harmonic transition-state theory on rev-vdW-DF2 run on Mo(CH2CHCHCH2)2(ads) → Mo(CH2CHCHCH2)(ads) + CH2CHCHCH2(ads) on Mo(110) (remark: this method missed its lab check on barriers; the barrier may be too low, as DFT didn't follow the whole path; the barrier may be far too high, as the path may not begin at the reactant's lowest pose) finished: base-10 logarithm of the forward reaction rate constant in s⁻¹ at 200 °C = 1.0, base-10 logarithm of the forward reaction rate constant in s⁻¹ at 300 °C = 3.1, base-10 logarithm of the forward reaction rate constant in s⁻¹ at 400 °C = 4.6, log10 of the reverse rate coefficient in s⁻¹ per surface site at 300 °C, for unit coverages of the reacting species = 2.1
harmonic transition-state theory on rev-vdW-DF2 run on reaction Ru(MeCp)* → Ru(cyclo[C(CH2)CHCHCHCH])* + H* on Ru(0001) (remark: this method missed its lab check on barriers) finished: base-10 logarithm of the forward reaction rate constant in s⁻¹ at 200 °C = 5.6, base-10 logarithm of the forward reaction rate constant in s⁻¹ at 300 °C = 6.7, base-10 logarithm of the forward reaction rate constant in s⁻¹ at 400 °C = 7.6, log10 of the reverse rate coefficient in s⁻¹ per surface site at 300 °C, for unit coverages of the reacting species = 6.0